Simulation summary

Task: estimate the DFT (r2SCAN) result for La8Mg2Zn (space group C2/m, #12).
Answer: absorption of a small sphere in water (400 to 700 nm) 17 μm²/μm³ and absorption of a small sphere in water (700 to 1350 nm) 3.9 μm²/μm³

Task: estimate the DFT (r2SCAN) result for Y2CuSe (space group Cmcm).
Answer: volume 23 Å³ per atom

Task: estimate the DFT (r2SCAN) result for BIN2Sr2 (space group P2_1/m, #11).
Answer: hole mass (along b) 4.0 m_e, hole mass (at 11° from the normal to the ab plane) 10 m_e and hole mass (at 11° from a) 29 m_e

Task: estimate the DFT (r2SCAN) result for PdSc3Zn8 (space group R3m, #160).
Answer: colour CIELAB (L*) 79, colour CIELAB (a*) 3, colour CIELAB (b*) 8 and colour CIELAB (C*) 8

Task: estimate the r2SCAN shifted to the HSE06 gap result for Bi2Hf2Ni4Sb2Zr (space group I-42m, #121).
Answer: refractive index at long wavelengths 4.28, electronic permittivity 18.3, refractive index at 589 nm 5.03, birefringence at long wavelengths 0.007, birefringence at 589 nm 0.199 and onset of direct absorption at 1 per μm 1.32 eV

Task: estimate the DFT (r2SCAN) result for Al3Ca3PtSi2 (space group P-62m, #189).
Answer: electrons per atom (filled shells, Pt 5d) 9.1, band centre from the Fermi level (filled shells, Pt 5d) -3.39 eV, electrons per atom (filled shells, Al 3p) 2.4, band centre from the Fermi level (filled shells, Al 3p) -2.99 eV, electrons per atom (filled shells, Si 3p) 3.6 and band centre from the Fermi level (filled shells, Si 3p) -1.92 eV

Q: What does DFT (r2SCAN) give for Ba2Au4InAl3 (space group P-4m2)?
A: The interband ε2 (0.5 eV) is 84, the interband ε2 (0.75 eV) is 44, the interband ε2 (1 eV) is 35, the interband ε2 (1.25 eV) is 34, the interband ε2 (1.5 eV) is 28 and the interband ε2 (2 eV) is 17.

Task: estimate the DFT (r2SCAN) result for B3CCo12Fe4Y4 (space group P-6m2, #187).
Answer: field gradient Vzz (C) -0.03 ×10²¹ V/m²

Q: What does r2SCAN+rVV10 give for As2CO5 (space group P1, #1)?
A: The hole density of states mass is 6.1 m_e, the effective density of valence states at 300 K is 3.8e+20 per cm³ and the distance to the next valence band is 0.79 eV.

Q: What does r2SCAN+U give for O12P4V (space group C2/m, #12)?
A: The electron mass (along c) is 16 m_e.

Q: What does r2SCAN+rVV10 give for Ba2Te6Y3 (space group C2/m, #12) (remark: metallic, and in good metals electrons carry most of the heat)?
A: The bulk over shear modulus is 1.73, the longitudinal sound speed is 3.55 km/s, the transverse sound speed is 2.03 km/s, the mean sound speed is 2.25 km/s, the Debye temperature is 201 K and the minimum lattice thermal conductivity is 0.38 W/(m K).

Task: estimate the DFT (r2SCAN) result for Ti4CrIr3 (space group P4/mmm).
Answer: field gradient Vzz (Cr) 4.47 ×10²¹ V/m², field gradient's asymmetry (Cr) 0.00, quadrupole coupling size (Cr) 16.2 MHz and highest NQR line (Cr) 8.10 MHz

Q: What does DFT (r2SCAN) give for Au3InLa (space group Cmcm, #63)?
A: The computed band gap with spin-orbit coupling is 0.00 eV.

Q: What does DFT (r2SCAN) give for N6Na3NbPa2 (space group C2/m, #12)?
A: The energy of formation is -1.3 eV per atom.

Q: What does DFT (r2SCAN) give for La2O4Zn (space group Pnma, #62)?
A: The distance to the next valence band is 0.00 eV.

Q: What does r2SCAN+rVV10 give for CaFS2Sn (space group P4/nmm, #129)?
A: The states at Fermi level with spin-orbit coupling is 0.13 per eV per atom.